silver tetrachloropalladate (space group Cmce, #64), positive charge carriers (holes) by HSE06 + spin-orbit coupling -> thermopower at room temperature for a doping level of 1e+18 cm⁻³ 556 μV/K, thermopower at room temperature for a doping level of 1e+19 cm⁻³ 362 μV/K, thermopower at room temperature for a doping level of 1e+20 cm⁻³ 189 μV/K, thermopower at room temperature for a doping level of 1e+21 cm⁻³ 83 μV/K
portlandite calcium hydroxide, positive charge carriers (holes) by r2SCAN + spin-orbit coupling -> thermopower at room temperature for a doping level of 1e+18 cm⁻³ 695 μV/K, thermopower at room temperature for a doping level of 1e+19 cm⁻³ 497 μV/K, thermopower at room temperature for a doping level of 1e+20 cm⁻³ 302 μV/K, thermopower at room temperature for a doping level of 1e+21 cm⁻³ 127 μV/K
CdCl2-type cadmium bromide (space group R$\bar{3}$m, #166), positive charge carriers (holes) by HSE06 + spin-orbit coupling -> thermopower at room temperature for a doping level of 1e+18 cm⁻³ 725 μV/K, thermopower at room temperature for a doping level of 1e+19 cm⁻³ 527 μV/K, thermopower at room temperature for a doping level of 1e+20 cm⁻³ 335 μV/K, thermopower at room temperature for a doping level of 1e+21 cm⁻³ 164 μV/K
Te$_2$SO$_7$ (space group Pmn2$_1$, #31), positive charge carriers (holes) by r2SCAN + spin-orbit coupling -> thermopower at room temperature for a doping level of 1e+18 cm⁻³ 620 μV/K, thermopower at room temperature for a doping level of 1e+19 cm⁻³ 422 μV/K, thermopower at room temperature for a doping level of 1e+20 cm⁻³ 229 μV/K, thermopower at room temperature for a doping level of 1e+21 cm⁻³ 69 μV/K
Ag$_4$CdSi$_2$S$_7$ (space group Cc, #9), positive charge carriers (holes) by HSE06 + spin-orbit coupling -> thermopower at room temperature for a doping level of 1e+18 cm⁻³ 573 μV/K, thermopower at room temperature for a doping level of 1e+19 cm⁻³ 375 μV/K, thermopower at room temperature for a doping level of 1e+20 cm⁻³ 179 μV/K, thermopower at room temperature for a doping level of 1e+21 cm⁻³ 18 μV/K
Bi$_2$Ge$_2$Se$_5$ (space group P$\bar{3}$m1, #164), positive charge carriers (holes) by r2SCAN + spin-orbit coupling (remark: The undoped crystal's own electrons and holes change the coefficient by 10 μV/K or more up to 10¹⁹ per cm³ at 600 K and up to 10²⁰ at 900 K, and the second set's often at heavier doping and lower temperature too. Those values hang on the gap, and on giving electrons and holes the same relaxation time. r2SCAN usually makes a gap too narrow. HSE06 gives these bands a gap of 0.39 eV) -> thermopower at room temperature for a doping level of 1e+18 cm⁻³ 497 μV/K, thermopower at room temperature for a doping level of 1e+19 cm⁻³ 309 μV/K, thermopower at room temperature for a doping level of 1e+20 cm⁻³ 149 μV/K, thermopower at room temperature for a doping level of 1e+21 cm⁻³ 69 μV/K
Pb$_3$ZrTi$_2$O$_9$ (space group Cm, #8), negative charge carriers (e⁻) by r2SCAN + spin-orbit coupling -> thermopower at room temperature for a doping level of 1e+18 cm⁻³ -619 μV/K, thermopower at room temperature for a doping level of 1e+19 cm⁻³ -421 μV/K, thermopower at room temperature for a doping level of 1e+20 cm⁻³ -223 μV/K, thermopower at room temperature for a doping level of 1e+21 cm⁻³ -53 μV/K
ZnSiAsP (space group I2$_1$2$_1$2$_1$, #24), positive charge carriers (holes) by r2SCAN + spin-orbit coupling -> thermopower at room temperature for a doping level of 1e+18 cm⁻³ 448 μV/K, thermopower at room temperature for a doping level of 1e+19 cm⁻³ 268 μV/K, thermopower at room temperature for a doping level of 1e+20 cm⁻³ 133 μV/K, thermopower at room temperature for a doping level of 1e+21 cm⁻³ 50 μV/K
PtIn6Ge2O9 (space group Fm-3m), electrons by r2SCAN + spin-orbit coupling -> thermopower at room temperature for a doping level of 1e+18 cm⁻³ -352 μV/K, thermopower at room temperature for a doping level of 1e+19 cm⁻³ -204 μV/K, thermopower at room temperature for a doping level of 1e+20 cm⁻³ -95 μV/K, thermopower at room temperature for a doping level of 1e+21 cm⁻³ -26 μV/K
BaTiOF4 (space group Pbcm), holes by HSE06 + spin-orbit coupling -> thermopower at room temperature for a doping level of 1e+18 cm⁻³ 702 μV/K, thermopower at room temperature for a doping level of 1e+19 cm⁻³ 504 μV/K, thermopower at room temperature for a doping level of 1e+20 cm⁻³ 305 μV/K, thermopower at room temperature for a doping level of 1e+21 cm⁻³ 106 μV/K
YbI2 (space group P-3m1), holes by HSE06 + spin-orbit coupling (remark: The holes are so heavy that they may hop rather than move in bands, which the calculation assumes) -> thermopower at room temperature for a doping level of 1e+18 cm⁻³ 874 μV/K, thermopower at room temperature for a doping level of 1e+19 cm⁻³ 676 μV/K, thermopower at room temperature for a doping level of 1e+20 cm⁻³ 477 μV/K, thermopower at room temperature for a doping level of 1e+21 cm⁻³ 282 μV/K
NH$_4$Ga(NH$_3$)F$_4$ (space group C2/m, #12), negative charge carriers (e⁻) by HSE06 + spin-orbit coupling -> thermopower at room temperature for a doping level of 1e+18 cm⁻³ -407 μV/K, thermopower at room temperature for a doping level of 1e+19 cm⁻³ -216 μV/K, thermopower at room temperature for a doping level of 1e+20 cm⁻³ -70 μV/K
Ba$_5$SrS$_6$ (space group C2/m, #12), negative charge carriers (e⁻) by r2SCAN + spin-orbit coupling -> thermopower at room temperature for a doping level of 1e+18 cm⁻³ -503 μV/K, thermopower at room temperature for a doping level of 1e+19 cm⁻³ -307 μV/K, thermopower at room temperature for a doping level of 1e+20 cm⁻³ -130 μV/K, thermopower at room temperature for a doping level of 1e+21 cm⁻³ -30 μV/K
Cs$_3$AuGe$_4$ (space group Pmmn, #59), positive charge carriers (holes) by r2SCAN + spin-orbit coupling (remark: The undoped crystal's own electrons and holes change the coefficient by 10 μV/K or more up to 10¹⁸ per cm³ at 900 K, and the second set's often at heavier doping and lower temperature too. Those values hang on the gap, and on giving electrons and holes the same relaxation time. r2SCAN usually makes a gap too narrow. HSE06 gives these bands a gap of 1.24 eV) -> thermopower at room temperature for a doping level of 1e+18 cm⁻³ 610 μV/K, thermopower at room temperature for a doping level of 1e+19 cm⁻³ 412 μV/K, thermopower at room temperature for a doping level of 1e+20 cm⁻³ 218 μV/K, thermopower at room temperature for a doping level of 1e+21 cm⁻³ 65 μV/K
pseudowollastonite-type strontium germanate, positive charge carriers (holes) by HSE06 + spin-orbit coupling -> thermopower at room temperature for a doping level of 1e+18 cm⁻³ 707 μV/K, thermopower at room temperature for a doping level of 1e+19 cm⁻³ 509 μV/K, thermopower at room temperature for a doping level of 1e+20 cm⁻³ 312 μV/K, thermopower at room temperature for a doping level of 1e+21 cm⁻³ 125 μV/K
Y$_4$Al$_4$O$_{11}$ (space group Pm, #6), negative charge carriers (e⁻) by r2SCAN + spin-orbit coupling -> thermopower at room temperature for a doping level of 1e+18 cm⁻³ -610 μV/K, thermopower at room temperature for a doping level of 1e+19 cm⁻³ -412 μV/K, thermopower at room temperature for a doping level of 1e+20 cm⁻³ -221 μV/K, thermopower at room temperature for a doping level of 1e+21 cm⁻³ -66 μV/K
Sr2ZnAsN (space group P21/m), holes by HSE06 + spin-orbit coupling -> thermopower at room temperature for a doping level of 1e+18 cm⁻³ 432 μV/K, thermopower at room temperature for a doping level of 1e+19 cm⁻³ 241 μV/K, thermopower at room temperature for a doping level of 1e+20 cm⁻³ 96 μV/K, thermopower at room temperature for a doping level of 1e+21 cm⁻³ 14 μV/K
Sr3CaTi4O12 (space group C2), holes by r2SCAN + spin-orbit coupling -> thermopower at room temperature for a doping level of 1e+18 cm⁻³ 733 μV/K, thermopower at room temperature for a doping level of 1e+19 cm⁻³ 535 μV/K, thermopower at room temperature for a doping level of 1e+20 cm⁻³ 339 μV/K, thermopower at room temperature for a doping level of 1e+21 cm⁻³ 155 μV/K
wurtzite indium antimonide, negative charge carriers (e⁻) by HSE06 + spin-orbit coupling -> thermopower at room temperature for a doping level of 1e+18 cm⁻³ -73 μV/K, thermopower at room temperature for a doping level of 1e+19 cm⁻³ -30 μV/K
SrIrP (space group P213), holes by r2SCAN + spin-orbit coupling (remark: The undoped crystal's own electrons and holes change the coefficient by 10 μV/K or more up to 10²¹ per cm³ at 300 K, up to 10²¹ at 600 K and up to 10²¹ at 900 K, and the second set's often at heavier doping and lower temperature too. Those values hang on the overlap, and on giving electrons and holes the same relaxation time. r2SCAN can close a real gap. HSE06 gives these bands no gap) -> thermopower at room temperature for a doping level of 1e+18 cm⁻³ 3 μV/K, thermopower at room temperature for a doping level of 1e+19 cm⁻³ 3 μV/K, thermopower at room temperature for a doping level of 1e+20 cm⁻³ 3 μV/K, thermopower at room temperature for a doping level of 1e+21 cm⁻³ 2 μV/K
ε-silver vanadium oxide, positive charge carriers (holes) by r2SCAN + spin-orbit coupling (remark: The undoped crystal's own electrons and holes change the coefficient by 10 μV/K or more up to 10¹⁸ per cm³ at 600 K and up to 10²⁰ at 900 K, and the second set's often at heavier doping and lower temperature too. Those values, of which some even have their sign reversed, hang on the gap, and on giving electrons and holes the same relaxation time. r2SCAN usually makes a gap too narrow. HSE06 gives these bands a gap of 1.87 eV) -> thermopower at room temperature for a doping level of 1e+18 cm⁻³ 693 μV/K, thermopower at room temperature for a doping level of 1e+19 cm⁻³ 494 μV/K, thermopower at room temperature for a doping level of 1e+20 cm⁻³ 296 μV/K, thermopower at room temperature for a doping level of 1e+21 cm⁻³ 104 μV/K
hexagonal terbium trihydride, negative charge carriers (e⁻) by r2SCAN + spin-orbit coupling (remark: The undoped crystal's own electrons and holes change the coefficient by 10 μV/K or more up to 10¹⁹ per cm³ at 300 K, up to 10¹⁹ at 600 K and up to 10²⁰ at 900 K, and the second set's often at heavier doping and lower temperature too. Those values, of which some even have their sign reversed, hang on the gap, and on giving electrons and holes the same relaxation time. r2SCAN can close a real gap. In the DFT code and without spin-orbit coupling, HSE06 gives these bands a gap of 0.27 eV) -> thermopower at room temperature for a doping level of 1e+18 cm⁻³ -2 μV/K, thermopower at room temperature for a doping level of 1e+19 cm⁻³ -111 μV/K, thermopower at room temperature for a doping level of 1e+20 cm⁻³ -61 μV/K
Hg3BeTe4 (space group P-43m), electrons by HSE06 + spin-orbit coupling -> thermopower at room temperature for a doping level of 1e+18 cm⁻³ -153 μV/K, thermopower at room temperature for a doping level of 1e+19 cm⁻³ -49 μV/K
Cu$_2$ZrSe$_2$S (space group C2/m, #12), positive charge carriers (holes) by r2SCAN + spin-orbit coupling (remark: The undoped crystal's own electrons and holes change the coefficient by 10 μV/K or more up to 10¹⁸ per cm³ at 600 K and up to 10¹⁹ at 900 K, and the second set's often at heavier doping and lower temperature too. Those values, of which some even have their sign reversed, hang on the gap, and on giving electrons and holes the same relaxation time. r2SCAN usually makes a gap too narrow. HSE06 gives these bands a gap of 1.15 eV) -> thermopower at room temperature for a doping level of 1e+18 cm⁻³ 488 μV/K, thermopower at room temperature for a doping level of 1e+19 cm⁻³ 295 μV/K, thermopower at room temperature for a doping level of 1e+20 cm⁻³ 141 μV/K, thermopower at room temperature for a doping level of 1e+21 cm⁻³ 70 μV/K